When Sc₀.₅Ta₀.₃₃Hf₀.₁₇O₁.₉₂ glass is calculated with r2SCAN with HSE06's shift (remark: a learned potential made the glass), the calculated Tauc gap is 4.92 eV and the refractive index at 633 nm is 2.128. When Si₀.₆₉Zr₀.₁₆Al₀.₁₅O₁.₉₃ glass is calculated with r2SCAN with HSE06's shift (remark: a learned potential made the glass), the calculated Tauc gap is 6.03 eV and the refractive index at 633 nm is 1.595. We ran r2SCAN with HSE06's shift on silicon aluminum boron oxynitride glass (Si₀.₅₂Al₀.₃₄B₀.₁₄O₀.₇₉N₀.₆₄₇) (remark: a learned potential made the glass) and found that its calculated Tauc gap is 5.10 eV and its refractive index at 633 nm is 1.772. When amorphous Si60B40 oxynitride with 48% N is calculated with r2SCAN with HSE06's shift (remark: a learned potential made the glass), the calculated Tauc gap is 4.93 eV and the refractive index at 633 nm is 1.714. When amorphous 60.9ZrO2·14.9La2O3·13.8TiO2·10.3SiO2 is calculated with r2SCAN with HSE06's shift (remark: a learned potential made the glass), the calculated Tauc gap is 4.73 eV and the refractive index at 633 nm is 2.110. We ran r2SCAN with HSE06's shift on Ta₀.₅Ga₀.₃₄Nb₀.₁₆O₂.₁₆ glass (remark: a learned potential made the glass) and found that its calculated Tauc gap is 4.53 eV and its refractive index at 633 nm is 2.030. We ran r2SCAN with HSE06's shift on Si₀.₆₆B₀.₂₉Al₀.₀₅O₁.₈₃ glass (remark: a learned potential made the glass) and found that its calculated Tauc gap is 7.93 eV and its refractive index at 633 nm is 1.470. When amorphous Hf53Zr47 oxide is calculated with r2SCAN with HSE06's shift (remark: a learned potential made the glass), the calculated Tauc gap is 5.16 eV and the refractive index at 633 nm is 2.145. We ran r2SCAN with HSE06's shift on Ta₀.₅₃Al₀.₄₇O₂.₀₃ glass (remark: a learned potential made the glass) and found that its calculated Tauc gap is 4.89 eV and its refractive index at 633 nm is 1.915. When silicon aluminum yttrium oxynitride glass (Si₀.₇Al₀.₂₃Y₀.₀₇O₀.₄₈₉N₀.₉₀₈) is calculated with r2SCAN with HSE06's shift (remark: a learned potential made the glass), the calculated Tauc gap is 4.68 eV and the refractive index at 633 nm is 1.918. We ran r2SCAN with HSE06's shift on Hf₀.₆₂Nb₀.₃₈O₂.₁₉ glass (remark: a learned potential made the glass) and found that its calculated Tauc gap is 4.25 eV and its refractive index at 633 nm is 2.130. When silicon aluminum oxynitride glass (Si₀.₆Al₀.₄O₀.₉₁₉N₀.₅₈₇) is calculated with r2SCAN with HSE06's shift (remark: a learned potential made the glass), the calculated Tauc gap is 5.19 eV and the refractive index at 633 nm is 1.766. We ran r2SCAN with HSE06's shift on S₀.₅₆Ge₀.₄₄ glass (remark: a learned potential made the glass; this method failed a lab check: Tauc gap, between like materials) and found that its calculated Tauc gap is 1.39 eV. When In₀.₅₃Ge₀.₂₅Si₀.₁₃Sn₀.₀₉O₁.₇₄ glass is calculated with r2SCAN with HSE06's shift (remark: a learned potential made the glass), the calculated Tauc gap is 2.85 eV and the refractive index at 633 nm is 1.928. When Ta₀.₆La₀.₂₇Ti₀.₁₃O₂.₁₇ glass is calculated with r2SCAN with HSE06's shift (remark: a learned potential made the glass), the calculated Tauc gap is 4.64 eV and the refractive index at 633 nm is 2.107. When Zr₀.₆₈Hf₀.₁₆Y₀.₁₆O₁.₉₂ glass is calculated with r2SCAN with HSE06's shift (remark: a learned potential made the glass), the calculated Tauc gap is 5.22 eV and the refractive index at 633 nm is 2.150. We ran r2SCAN with HSE06's shift on La₀.₅₄Hf₀.₄₆O₁.₇₃ glass (remark: a learned potential made the glass) and found that its calculated Tauc gap is 5.38 eV and its refractive index at 633 nm is 2.036. We ran r2SCAN with HSE06's shift on Ge₀.₃₉Te₀.₃₇As₀.₂₄ glass (remark: a learned potential made the glass; this method failed a lab check: Tauc gap, between like materials) and found that its calculated Tauc gap is 0.514 eV. We ran r2SCAN with HSE06's shift on Sn₀.₆₇In₀.₂₅Si₀.₀₈O₁.₈₈ glass (remark: a learned potential made the glass) and found that its calculated Tauc gap is 2.34 eV and its refractive index at 633 nm is 2.038. When amorphous Al80Hf20 oxynitride with 37% N is calculated with r2SCAN with HSE06's shift (remark: a learned potential made the glass), the calculated Tauc gap is 4.27 eV and the refractive index at 633 nm is 1.974. When amorphous Sb28Ge10Te37S25 is calculated with r2SCAN with HSE06's shift (remark: a learned potential made the glass; this method failed a lab check: Tauc gap, between like materials), the calculated Tauc gap is 0.921 eV. When Y₀.₉₂Hf₀.₀₈Ox glass is calculated with r2SCAN with HSE06's shift (remark: a learned potential made the glass), the calculated Tauc gap is 5.29 eV and the refractive index at 633 nm is 2.002. When Si₀.₇₁Al₀.₁₇Na₀.₁₂O₁.₇₃ glass is calculated with r2SCAN with HSE06's shift (remark: a learned potential made the glass), the calculated Tauc gap is 6.74 eV and the refractive index at 633 nm is 1.491. When amorphous Zr55Hf45 oxide is calculated with r2SCAN with HSE06's shift (remark: a learned potential made the glass), the calculated Tauc gap is 5.14 eV and the refractive index at 633 nm is 2.131.